First-principles data

At the ωB97M-V/SMD//B3LYP-D4 level, the aqueous-phase reaction of OH⁻ with Si(OH)3-SiH3 (Si cluster model) that breaks the Si-Si bond (3 additional explicit water molecules, 1 M etchant, associative mechanism) (remark: this method missed its lab check) shows an E_elec(PC) rel. to isolated reactants of -185.8 kJ/mol. According to ωB97M-V/SMD//B3LYP-D4, the aqueous cleavage of the Si-O bond of Si(OH)2-O in the ring Si(OH)2O(Si(OH)2O) (a cluster model of strained SiO2) by water (3 additional explicit water molecules, pure water, associative mechanism) (remark: this method missed its lab check) has an E_elec(PC) rel. to isolated reactants of -140.0 kJ/mol. At the ωB97M-V/SMD//B3LYP-D4 level, aqueous Si-O scission with the HF/H3O⁺ pair as the etchant (Si(OSiH3)2F-OSiH3 cluster for SiO2) (3 more waters included explicitly, 1 mol dm⁻³ etchant with its components already associated, proceeds associatively) (remark: this method missed its lab check) shows an E_elec(PC) rel. to isolated reactants of -42.4 kJ/mol. At the ωB97M-V/SMD//B3LYP-D4 level, the aqueous-phase attack of the NH2O⁻ ion that cleaves the Si–N bond of Si(NH2)2(OH)-NHSiH3 (a cluster representing silicon nitride) (3 additional explicit water molecules, 1 M etchant, associative mechanism) (remark: this method missed its lab check) shows an E_elec(PC) rel. to isolated reactants of -77.9 kJ/mol. At the ωB97M-V/SMD//B3LYP-D4 level, aqueous Mo-O scission with the HF/H3O⁺ pair as the etchant (MoO2(OH)-OMoO2OH cluster for MoO3) (pathway with the new ligand coordinating to the metal first, 3 additional explicit waters, preformed etchant complex at 1 mol/L) (remark: this method missed its lab check; includes the metal's uptake of water; the metal may hold too few waters; forms with a further bridge, which can be much lower, were left out) shows an E_elec(PC) rel. to isolated reactants of -49.1 kJ/mol. According to ωB97M-V/SMD//B3LYP-D4, the rupture of the Si–N linkage of Si(NH2)3–NH2 (a molecular model of silicon nitride) on reaction with the F⁻ ion in water (3 additional explicit water molecules, 1 M etchant, associative mechanism) (remark: this method missed its lab check) has an E_elec(PC) rel. to isolated reactants of -74.1 kJ/mol. According to ωB97M-V/SMD//B3LYP-D4, Si-Ge bond breaking by OH⁻(aq) in SiGe modeled as a Si(GeH3)F2-GeH3 cluster (3 additional explicit water molecules, 1 M etchant, associative mechanism) (remark: this method missed its lab check) has an E_elec(PC) rel. to isolated reactants of -222.7 kJ/mol. According to ωB97M-V/SMD//B3LYP-D4, the aqueous cleavage of the Si-Ge bond of Si(GeH3)2F-GeH3 (a cluster model of SiGe) by F⁻ (3 further explicit waters, etchant at 1 mol/L, associative path) (remark: this method missed its lab check) has an E_elec(PC) rel. to isolated reactants of -135.6 kJ/mol.